Relaxed structures from a DFT study of the reaction N-H* + ZrCp(NMe2)3 → N-Zr(C5H5)(NMe2)2* + HNMe2 (first ligand exchange) on TiN(111), with a full layer of NH in the places of the next N

They can include metastable forms and reference structures, such as a clean host or a free molecule. Learned potentials proposed many of the starting structures, and made any amorphous part.

A slab (C9H28N50O12Ti48Zr), relaxed in r2SCAN+rVV10 with the first 48 atoms held:
148
Lattice="10.3475 0 0 -5.1737 8.9612 0 0 0 30" pbc="T T F"
O 1.725 0 6
O 6.898 0 6
O -0.862 1.494 6
O 4.311 1.494 6
O 1.725 2.987 6
O 6.898 2.987 6
O -0.862 4.481 6
O 4.311 4.481 6
O -3.449 5.974 6
O 1.725 5.974 6
O -0.862 7.468 6
O 4.312 7.468 6
Ti 3.449 0 6.95
Ti 8.623 0 6.95
Ti 0.862 1.494 6.95
Ti 6.036 1.494 6.95
Ti -1.725 2.987 6.95
Ti 3.449 2.987 6.95
Ti 0.862 4.481 6.95
Ti 6.036 4.481 6.95
Ti -1.725 5.974 6.95
Ti 3.449 5.974 6.95
Ti -4.311 7.468 6.95
Ti 0.862 7.468 6.95
N 0 0 8.169
N 5.174 0 8.169
N 2.587 1.494 8.169
N 7.761 1.494 8.169
N 0 2.987 8.169
N 5.174 2.987 8.169
N -2.587 4.481 8.169
N 2.587 4.481 8.169
N 0 5.974 8.169
N 5.174 5.974 8.169
N -2.587 7.468 8.169
N 2.587 7.468 8.169
Ti 1.725 0 9.389
Ti 6.898 0 9.389
Ti -0.862 1.494 9.389
Ti 4.311 1.494 9.389
Ti 1.725 2.987 9.389
Ti 6.898 2.987 9.389
Ti -0.862 4.481 9.389
Ti 4.311 4.481 9.389
Ti -3.449 5.974 9.389
Ti 1.725 5.974 9.389
Ti -0.862 7.468 9.389
Ti 4.312 7.468 9.389
N 3.453 0.001 10.61
N 8.616 0.003 10.615
N 0.857 1.49 10.606
N 6.036 1.497 10.614
N 3.448 2.985 10.609
N 8.62 2.987 10.612
N 0.864 4.48 10.612
N 6.04 4.481 10.613
N -1.717 5.974 10.607
N 3.449 5.973 10.61
N 0.865 7.471 10.614
N 6.035 7.467 10.607
Ti 5.183 0.004 11.834
Ti 2.57 1.491 11.824
Ti 7.752 1.496 11.845
Ti -0.003 2.98 11.824
Ti 5.166 2.994 11.837
Ti -2.571 4.489 11.837
Ti 2.595 4.484 11.835
Ti 0.009 5.977 11.839
Ti 5.167 5.981 11.828
Ti -2.587 7.463 11.816
Ti 2.591 7.458 11.837
Ti 5.168 8.957 11.829
N 4.316 1.495 13.045
N 1.736 2.984 13.042
N 6.898 5.968 13.037
N -0.859 7.466 13.048
N -3.456 8.949 13.038
N 6.891 0.012 13.068
N 9.484 1.493 13.054
N 6.897 2.982 13.054
N -0.851 4.478 13.055
N 4.305 4.489 13.054
N 1.729 5.984 13.056
N 4.303 7.466 13.052
Ti 0.857 4.474 14.239
Ti -4.299 7.467 14.237
Ti 3.445 0 14.26
Ti 0.864 1.485 14.279
Ti -1.712 3.001 14.308
Ti 3.458 2.952 14.297
Ti 6.045 4.459 14.255
Ti -1.72 5.98 14.297
Ti 3.442 5.982 14.276
Ti 0.873 7.484 14.322
Ti 3.456 8.96 14.296
Ti 6.01 1.55 14.38
N 2.579 1.476 15.327
N -2.569 4.489 15.326
N 0.014 5.971 15.346
N -2.594 7.464 15.337
N 5.164 0 15.351
N 7.771 1.502 15.365
N 0.02 2.986 15.355
N 5.15 3.014 15.364
N 2.664 4.447 15.448
N 2.593 7.466 15.368
N 5.182 8.942 15.354
N 5.151 5.91 15.461
H 5.425 6.523 16.234
H 2.044 4.496 16.254
H 7.513 4.516 16.311
H -2.546 7.605 16.342
H 0.068 0.048 16.367
H 5.02 0.106 16.357
H 2.549 1.449 16.351
H 7.78 1.493 16.38
H 0.037 2.945 16.371
H -0.05 5.988 16.358
H 2.668 7.376 16.378
Zr 4.478 4.31 17.007
H 1.222 4.934 17.699
H -2.287 5.851 17.917
N 6.319 4.65 17.987
H -3.81 6.752 17.971
H 6.606 2.568 18.065
H 8.104 3.508 18.124
H 1.397 6.662 18.061
N 3.198 5.531 18.204
C 1.762 5.652 18.323
C -3.308 5.852 18.339
H -1.593 8.092 18.272
C 3.469 0.203 18.375
H 1.248 0.485 18.401
C 2.24 0.918 18.44
C 4.511 1.109 18.503
C 7.051 3.484 18.457
H 5.561 0.851 18.56
C 2.531 2.267 18.622
C 3.957 2.426 18.623
H 1.812 3.052 18.808
H 3.527 7.464 19.028
H 4.442 3.209 19.21
H 4.865 6.321 19.24
C 3.783 6.405 19.211
H 1.435 5.464 19.357
H -3.199 5.968 19.428
H 7.06 3.414 19.555
H 3.407 6.162 20.216

A slab (C9H28N50O12Ti48Zr), relaxed in r2SCAN+rVV10 with the first 48 atoms held:
148
Lattice="10.3475 0 0 -5.1737 8.9612 0 0 0 30" pbc="T T F"
O 1.725 0 6
O 6.898 0 6
O -0.862 1.494 6
O 4.312 1.494 6
O 1.725 2.987 6
O 6.898 2.987 6
O -0.862 4.481 6
O 4.312 4.481 6
O -3.449 5.974 6
O 1.725 5.974 6
O -0.862 7.468 6
O 4.312 7.468 6
Ti 3.449 0 6.95
Ti 8.623 0 6.95
Ti 0.862 1.494 6.95
Ti 6.036 1.494 6.95
Ti -1.725 2.987 6.95
Ti 3.449 2.987 6.95
Ti 0.862 4.481 6.95
Ti 6.036 4.481 6.95
Ti -1.725 5.974 6.95
Ti 3.449 5.974 6.95
Ti -4.312 7.468 6.95
Ti 0.862 7.468 6.95
N 0 0 8.17
N 5.174 0 8.17
N 2.587 1.494 8.17
N 7.761 1.494 8.17
N 0 2.987 8.17
N 5.174 2.987 8.17
N -2.587 4.481 8.17
N 2.587 4.481 8.17
N 0 5.974 8.17
N 5.174 5.974 8.17
N -2.587 7.468 8.17
N 2.587 7.468 8.17
Ti 1.725 0 9.389
Ti 6.898 0 9.389
Ti -0.862 1.494 9.389
Ti 4.312 1.494 9.389
Ti 1.725 2.987 9.389
Ti 6.898 2.987 9.389
Ti -0.862 4.481 9.389
Ti 4.312 4.481 9.389
Ti -3.449 5.974 9.389
Ti 1.725 5.974 9.389
Ti -0.862 7.468 9.389
Ti 4.312 7.468 9.389
N 3.449 0.003 10.61
N 8.622 0.003 10.606
N 0.866 1.496 10.61
N 6.033 1.499 10.614
N -1.725 2.989 10.613
N 3.453 2.988 10.614
N 0.865 4.478 10.612
N 6.035 4.478 10.614
N -1.726 5.971 10.61
N 3.451 5.972 10.611
N -4.311 7.466 10.61
N 0.861 7.469 10.605
Ti 5.177 0 11.828
Ti 10.343 0.003 11.823
Ti 2.589 1.501 11.843
Ti 7.758 1.493 11.831
Ti 0.001 2.986 11.832
Ti 2.587 4.475 11.842
Ti 7.755 4.483 11.844
Ti 0.004 5.978 11.824
Ti 5.18 5.971 11.839
Ti -2.586 7.467 11.823
Ti 2.585 7.47 11.812
Ti 5.175 2.989 11.857
N 6.893 0.01 13.045
N -0.858 1.493 13.045
N -0.858 4.48 13.045
N 1.719 5.976 13.037
N -0.863 7.462 13.038
N 4.31 7.475 13.032
N -3.453 8.959 13.039
N 4.315 1.503 13.061
N 1.74 2.988 13.069
N 6.891 2.989 13.066
N 4.317 4.47 13.069
N 6.892 5.961 13.064
Ti 3.459 0 14.247
Ti 3.445 5.985 14.231
Ti 0.872 1.494 14.288
Ti 6.022 1.512 14.318
Ti 8.617 2.973 14.267
Ti 0.857 4.475 14.286
Ti -1.724 5.972 14.282
Ti -4.298 7.473 14.274
Ti 0.868 7.465 14.262
Ti 3.454 8.96 14.271
Ti 3.464 2.995 14.36
Ti 6.017 4.466 14.355
N 2.585 1.469 15.346
N 7.775 1.49 15.341
N -0.006 2.986 15.349
N -2.566 4.474 15.349
N 5.154 6.003 15.324
N -2.582 7.471 15.349
N 2.589 7.47 15.343
N -0.009 8.953 15.327
N 2.583 4.509 15.36
N 0.002 5.977 15.355
N -5.171 8.958 15.351
N 5.173 2.983 15.503
H 2.677 1.312 16.347
H 7.699 1.385 16.347
H 4.986 6.116 16.312
H 0.007 8.847 16.33
H -0.001 0.004 16.367
H -0.06 2.954 16.361
H -2.438 4.395 16.35
H 2.569 4.721 16.351
H 0.004 5.991 16.371
H -2.548 7.541 16.361
H 2.59 7.476 16.359
H 1.943 3.09 17.15
H 6.62 5.681 17.217
Zr 5.198 2.736 17.6
H 1.105 7.944 17.86
C 6.243 5.113 18.052
H 8.282 0.193 18.204
N 6.362 1.074 18.213
C 2.047 2.683 18.153
H 4.09 5.709 18.164
H -0.466 8.71 18.174
H 1.243 1.94 18.289
N 3.349 2.073 18.347
C 0.594 8.73 18.441
H 8.277 1.938 18.451
C 4.917 5.12 18.543
C 7.733 1.023 18.681
H -2.307 4.002 18.718
C 6.986 4.208 18.831
H 1.863 3.485 18.89
H 0.667 8.435 19.501
H 2.752 0.531 19.667
C 3.362 1.446 19.662
C 4.86 4.253 19.661
H 7.793 0.853 19.77
C 6.133 3.679 19.834
H 4.371 1.179 19.976
H 3.986 4.054 20.261
H 2.942 2.115 20.429
H 6.408 2.954 20.584

A slab (C9H28N50O12Ti48Zr), relaxed in r2SCAN+rVV10 with the first 48 atoms held:
148
Lattice="10.3475 0 0 -5.1737 8.9612 0 0 0 30" pbc="T T F"
O 1.725 0 6
O 6.898 0 6
O -0.862 1.494 6
O 4.311 1.494 6
O 1.725 2.987 6
O 6.898 2.987 6
O -0.862 4.481 6
O 4.311 4.481 6
O -3.449 5.974 6
O 1.725 5.974 6
O -0.862 7.468 6
O 4.312 7.468 6
Ti 3.449 0 6.95
Ti 8.623 0 6.95
Ti 0.862 1.494 6.95
Ti 6.036 1.494 6.95
Ti -1.725 2.987 6.95
Ti 3.449 2.987 6.95
Ti 0.862 4.481 6.95
Ti 6.036 4.481 6.95
Ti -1.725 5.974 6.95
Ti 3.449 5.974 6.95
Ti -4.311 7.468 6.95
Ti 0.862 7.468 6.95
N 0 0 8.169
N 5.174 0 8.169
N 2.587 1.494 8.169
N 7.761 1.494 8.169
N 0 2.987 8.169
N 5.174 2.987 8.169
N -2.587 4.481 8.169
N 2.587 4.481 8.169
N 0 5.974 8.169
N 5.174 5.974 8.169
N -2.587 7.468 8.169
N 2.587 7.468 8.169
Ti 1.725 0 9.389
Ti 6.898 0 9.389
Ti -0.862 1.494 9.389
Ti 4.311 1.494 9.389
Ti 1.725 2.987 9.389
Ti 6.898 2.987 9.389
Ti -0.862 4.481 9.389
Ti 4.311 4.481 9.389
Ti -3.449 5.974 9.389
Ti 1.725 5.974 9.389
Ti -0.862 7.468 9.389
Ti 4.312 7.468 9.389
N 3.452 0.001 10.609
N 8.62 0.001 10.611
N 0.865 1.493 10.606
N 6.035 1.497 10.614
N 3.455 2.987 10.613
N 8.619 2.987 10.61
N 0.865 4.481 10.607
N 6.034 4.479 10.615
N -1.727 5.973 10.609
N 3.45 5.974 10.613
N 0.863 7.471 10.611
N 6.035 7.464 10.61
Ti 0 0.004 11.823
Ti 5.178 0.007 11.842
Ti 2.586 1.496 11.828
Ti 7.756 1.491 11.842
Ti 0.002 2.986 11.812
Ti 2.589 4.478 11.832
Ti 7.756 4.485 11.838
Ti 0.004 5.972 11.824
Ti 5.178 5.972 11.844
Ti -2.587 7.468 11.823
Ti 2.588 7.468 11.832
Ti 5.175 2.987 11.857
N -0.857 1.489 13.037
N 1.735 2.987 13.044
N -0.855 4.483 13.032
N 1.722 5.977 13.045
N -0.862 7.463 13.038
N 4.309 7.47 13.047
N -3.454 8.957 13.037
N 6.891 0.014 13.069
N 4.318 1.501 13.061
N 6.887 2.986 13.067
N 4.317 4.475 13.066
N 6.89 5.962 13.064
Ti 3.445 0.008 14.245
Ti -1.713 2.989 14.23
Ti 0.858 1.497 14.264
Ti 3.472 2.982 14.314
Ti 0.859 4.484 14.271
Ti -1.728 5.989 14.274
Ti 3.438 5.961 14.271
Ti 0.858 7.476 14.287
Ti 6.033 7.468 14.282
Ti 3.448 8.954 14.286
Ti 6.037 1.511 14.362
Ti 6.032 4.458 14.354
N 2.585 1.481 15.328
N 0 2.99 15.343
N -2.553 4.478 15.322
N 2.575 4.491 15.338
N -2.587 7.474 15.348
N 2.589 7.462 15.349
N -0.02 8.947 15.345
N 0.002 0.004 15.356
N 7.787 1.505 15.361
N -0.006 5.975 15.351
N 5.157 5.987 15.352
N 5.172 2.984 15.502
H 2.493 1.431 16.332
H 2.538 4.343 16.342
H -2.369 4.393 16.31
H -0.206 8.955 16.345
H 0.013 0.015 16.371
H 7.981 1.596 16.352
H 0.002 3.002 16.358
H 0.007 5.976 16.366
H 5.032 6.065 16.354
H 2.584 7.401 16.362
H -2.541 7.54 16.36
H 6.866 0.246 17.157
H 6.804 5.603 17.225
Zr 4.963 2.909 17.598
H 1.162 2.036 17.859
H 8.094 3.407 18.129
C 6.511 4.985 18.058
C 6.453 0.133 18.156
H 2.596 1.043 18.19
N 2.945 3.134 18.204
H 1.231 4.367 18.218
N 5.285 0.972 18.347
H 1.022 8.03 18.286
C 2.096 1.981 18.444
H 2.756 5.23 18.395
C 7.181 3.83 18.526
C 2.237 4.311 18.667
H 4.671 5.995 18.77
H 7.239 0.361 18.9
C 5.372 5.178 18.861
H 1.8 1.912 19.504
C 4.732 0.682 19.664
C 6.473 3.342 19.651
H -0.945 8.665 19.673
H 2.094 4.308 19.761
C 5.351 4.164 19.852
H 4.008 1.435 19.976
H 6.742 2.477 20.237
H 5.521 0.644 20.431
H 4.596 4.037 20.614
